Simulation summary

DFT-HSE06 run on HfO2 (Pca21), vacancy of Hf, charge -1, spin 1/2, about C1 symmetry, nucleus: O with 4 Hf at 2.14 to 2.29 Å, 2.48 Å from the atom with the most spin (remark: the state is in doubt; the electron may be partly the host's own) finished: ¹⁷O isotropic hyperfine coupling constant = 0.14 MHz, anisotropic part b of the ¹⁷O hyperfine interaction (A∥ = a_iso + 2b) = -4.13 MHz, CQ(¹⁷O) = -1.25 MHz, EFG asymmetry parameter η = 0.61, atomic spin population (Voronoi partitioning) = 0.021 electrons, p-orbital spin population in the atom's PAW sphere = 0.018 electrons
r2SCAN on HSE06 geometries run on InGaZnO4 (IGZO) (P2/m), defect pair of a zinc-on-gallium antisite defect and a zinc-on-gallium antisite defect, Ga and Zn ordered in rows, charge +1, spin 3/2, about Cs symmetry, nucleus: O with 2 Ga at 1.91 to 2.15 Å and 2 Zn at 1.98 to 2.01 Å, 4.32 Å from the atom with the most spin, mean of 2 alike (remark: in a test radical the isotropic part was over 25% off the all-electron value) finished: ¹⁷O isotropic hyperfine coupling constant = -3.06 MHz, anisotropic part b of the ¹⁷O hyperfine interaction (A∥ = a_iso + 2b) = -3.57 MHz
DD-PBE0 on HSE06 geometries run on beta-Ga2O3 (C2/m), Zn on Ga's site, charge +1, spin 1, on the Ga site with 4 O at a mean 1.84 Å, about Cs symmetry, nucleus: O with 3 Ga at 1.87 to 2.03 Å, 2.37 Å from the atom with the most spin, mean of 2 alike finished: ¹⁷O isotropic hyperfine coupling constant = -27.5 MHz, anisotropic part b of the ¹⁷O hyperfine interaction (A∥ = a_iso + 2b) = -19.4 MHz, CQ(¹⁷O) = 1.38 MHz, atomic spin population (Voronoi partitioning) = 0.227 electrons
PBEsol on HSE06 geometries run on sinoite (disilicon dinitride oxide), boron-for-silicon substitution, charge 0, spin 1/2, about C1 symmetry, nucleus: O with 1 B at 1.45 Å and 1 Si at 1.62 Å, 2.45 Å from the atom with the most spin finished: ¹⁷O isotropic hyperfine coupling constant = -9.58 MHz, anisotropic part b of the ¹⁷O hyperfine interaction (A∥ = a_iso + 2b) = -10.7 MHz, CQ(¹⁷O) = -5.69 MHz, atomic spin population (Voronoi partitioning) = 0.065 electrons
PBEsol on HSE06 geometries run on α-alumina, interstitial hydrogen, charge 0, spin 1/2, about S6 symmetry, nucleus: O with 4 Al at 1.85 to 1.97 Å, 4.23 Å from the atom with the most spin, mean of 6 alike (remark: this charge is never the stable one) finished: ¹⁷O isotropic hyperfine coupling constant = -2.02 MHz, anisotropic part b of the ¹⁷O hyperfine interaction (A∥ = a_iso + 2b) = -0.37 MHz, CQ(¹⁷O) = 2.18 MHz, atomic spin population (Voronoi partitioning) = 0.002 electrons
DFT-HSE06 run on low quartz (silica), defect pair of an oxygen vacancy and an aluminum-for-silicon substitution, charge 0, spin 1/2, about C1 symmetry, nucleus: O with 1 Si at 1.59 Å and 1 Al at 1.67 Å, 3.9 Å from the atom with the most spin (remark: this charge is never the stable one) finished: ¹⁷O isotropic hyperfine coupling constant = -12.9 MHz, anisotropic part b of the ¹⁷O hyperfine interaction (A∥ = a_iso + 2b) = -3.34 MHz, CQ(¹⁷O) = -4.09 MHz, EFG asymmetry parameter η = 0.35, atomic spin population (Voronoi partitioning) = 0.023 electrons, PAW-sphere s spin population of the atom = 0.002 electrons
r2SCAN on HSE06 geometries run on wurtzite zinc oxide, defect pair of a zinc vacancy and an aluminum-for-zinc substitution, charge 0, spin 1/2, about C1 symmetry, nucleus: O with 4 Zn at 1.97 to 1.99 Å, 3.0 Å from the atom with the most spin (remark: in a test radical the isotropic part was over 25% off the all-electron value) finished: ¹⁷O isotropic hyperfine coupling constant = -3.92 MHz, anisotropic part b of the ¹⁷O hyperfine interaction (A∥ = a_iso + 2b) = -6.63 MHz
DFT-HSE06 run on bixbyite indium oxide, defect pair of interstitial fluorine and a nitrogen-for-oxygen substitution, charge -1, spin 1/2, about C1 symmetry, nucleus: O with 4 In at 2.17 to 2.21 Å, 2.8 Å from the atom with the most spin (remark: a lower, rearranged state exists) finished: ¹⁷O isotropic hyperfine coupling constant = -11.9 MHz, anisotropic part b of the ¹⁷O hyperfine interaction (A∥ = a_iso + 2b) = -6.49 MHz, CQ(¹⁷O) = 1.02 MHz, EFG asymmetry parameter η = 0.09, atomic spin population (Voronoi partitioning) = 0.036 electrons, PAW-sphere s spin population of the atom = 0.002 electrons
PBEsol on HSE06 geometries run on monoclinic zirconia, silicon-for-zirconium substitution, charge -1, spin 1/2, about C1 symmetry, nucleus: O with 3 Zr at 2.08 to 2.18 Å, 2.69 Å from the atom with the most spin finished: ¹⁷O isotropic hyperfine coupling constant = -22.0 MHz, anisotropic part b of the ¹⁷O hyperfine interaction (A∥ = a_iso + 2b) = -2.93 MHz, CQ(¹⁷O) = 0.75 MHz, atomic spin population (Voronoi partitioning) = 0.037 electrons